Calculations on Ag5InF8 (I-4) with SevenNet-0 (machine-learned potential) yield a bulk modulus B of 61 GPa.
With DFT (PBEsol), we obtain for HfNb4 (R-3m) (fixed TiNb4 cell) an average DOS within approximately ±0.2 eV of the Fermi level of 1.361 states/eV per atom.
With r2SCAN meta-GGA, we obtain for Ca2LaTaO6 (C2/m) a directionally averaged hole effective mass (harmonic mean) of 2.273 m0.
With HISS, we obtain for ordered Ge0.5Si2.5C (Pmm2) (uniaxial strain ∥ [100]: +3.6%, transverse dimensions constant) (remark: doubtful) a theoretical E_gap of 0.5 eV.
With HSE06 hybrid DFT, we obtain for Lu3GaInN5 (Imm2) a theoretical direct band gap of 1.778 eV.
With MACE-MPA-0 (machine-learned potential), we obtain for Ga4SiGeS2 (I-4) an enthalpy of formation of -0.3 eV per atom.
With r2SCAN meta-GGA, we obtain for HfAu2 (P6/mmm) an enthalpy of formation of -0.5 eV per atom.
Calculations on NiAs-type titanium arsenide (4 GPa) with vdW-DF3-opt1 yield an atomic volume of 17 Å^3/atom.